DFT results

With DFT-PBEsol, we obtain for Cs₂CuAuO₄ (Amm2) a vt (polycrystal) of 1.479 km s⁻¹ and an elastic-constant Debye temperature TD of 174.1 K.
Calculations on VTa₂B₂ (P4/mbm) with DFT-r2SCAN yield an electronic density of states near the Fermi level (within about 0.2 eV) of 0.297 states/eV per atom.
With rev-vdW-DF2, we obtain for LuNbAl₄ (F4̄3m) a mean atomic volume of 17.3 A^3/atom.
Calculations on ZrTe2Cl2 (C2/m) with DFT-r2SCAN yield an electronic density of states near the Fermi level (within about 0.4 eV) of 0.170 states/eV per atom.
With DFT-PBEsol, we obtain for CaZrN₂ (R3̄m) (+1% (0001) biaxial strain, out-of-plane dimension fixed) a ΔE vs. the undeformed cell of 3.627 meV atom⁻¹ and an average in-plane stress (tensile positive) of 4.467 GPa.
With DFT (LDA), we obtain for Ba₂In₂O₅ (P4/mmm) a heat of formation of -2.39 eV atom⁻¹.
With PBE0, we obtain for BaSrCa₄P₄ (C2/m) a Voigt–Reuss–Hill shear modulus of 24.76 GPa, a Young's modulus E in the Hill approximation of 62.30 GPa, a highest Γ-point phonon frequency of the simulation cell of 271.1 cm⁻¹, a mixing enthalpy with respect to P3̄m1 BaCa₂P₂ and P3̄m1 SrCa₂P₂ of 5.626 meV atom⁻¹, a Poisson's ratio (Voigt–Reuss–Hill average) of 0.258 and a vL (polycrystal) of 5.169 km s⁻¹.
Calculations on infinite-layer SrCuO₂ with DFT-PBEsol yield a mean atomic volume of 12.9 A^3/atom.
Calculations on Ca₂Pt₂Ga (C2/m) with DFT-PBEsol yield a mean atomic volume of 20.7 A^3/atom.
With MACE-MPA-0 (machine-learned potential), we obtain for K3LiO2 (Pn-3m) (remark: doubtful: the cell and its end members may not have kept one structure) a mixing enthalpy with respect to Fm3̄m Li₂O and Fm3̄m K₂O of 229.8 meV atom⁻¹.
With DSH+SOC, we obtain for Cd₂HgZnS₄ (R3m) (under uniaxial strain of +2% in the [11̄00] direction) a computed min. direct gap of 1.894 eV.
With DFT-PBEsol, we obtain for Mg2C3 (Pnnm) (-1.2% biaxial strain in the (001) plane) a mean atomic volume of 12.3 A^3/atom.
Calculations on La₂PdCu (Amm2) with MS1 yield a heat of formation of -0.51 eV atom⁻¹.
Calculations on Li₂CdGeBr₆ (R3) with DFT-PBEsol yield an orientationally averaged effective hole mass (harmonic average) of 1.691 m_e, a Voigt–Reuss–Hill shear modulus of 11.97 GPa, a Young's modulus E in the Hill approximation of 31.51 GPa, a C11 of 43.06 GPa and a C12 of 20.11 GPa.
With DFT-PBEsol, we obtain for Sc₄Te₃SeS₃ (C2) an effective mass of electrons of 0.24 m_e.
With MS2, we obtain for CaPbHf₂O₆ (Imm2) (remark: doubtful) an effective mass of electrons of 0.50 m_e.
With EAM (force field), we obtain for CoNi3Ag2 (P2/m) a K0 of 129 GPa.
With DFT-HSE06, we obtain for CuBO2 (I-42d) a heat of formation of -1.59 eV atom⁻¹.
With DFT-r2SCAN, we obtain for FePbF6 (R-3) a softest optical mode frequency at q = 0 (negative if unstable) of -29.64 cm⁻¹.
Calculations on TiSiO₄ (I4̄) with DFT-PBEsol yield a lattice parameter a of 5.591 Å, a lattice constant c of 7.908 Å, a density of 1.880 g cm⁻³, an average nearest-neighbour interatomic distance of 1.655 Å, a shortest O nearest-neighbour distance of 1.627 Å and a longest O bond length in the first coordination shell of 1.797 Å.
Calculations on AlVO4 (Cmcm) with DFT (LDA) yield a mean atomic volume of 10.4 A^3/atom.
With M05-2X, we obtain for CuAl2SbSe2 (I-4m2) a computed min. direct gap of 3.472 eV.
With AM05, we obtain for Ta₃Mo₅ (P4mm) an electronic density of states near the Fermi level (within about 0.2 eV) of 0.536 states/eV per atom.
Calculations on InGaZnO₄ (R3m) with DFT-r2SCAN yield a direction-averaged lattice contribution to the thermal conductivity at 300 K of 23.34 W/m-K, a lattice thermal conductivity perpendicular to the c axis at 300 K of 25.51 W/m-K, a κL along the c axis at 300 K of 18.99 W/m-K and a direction-averaged lattice contribution to the thermal conductivity at 300 K with every element isotopically pure of 23.85 W/m-K.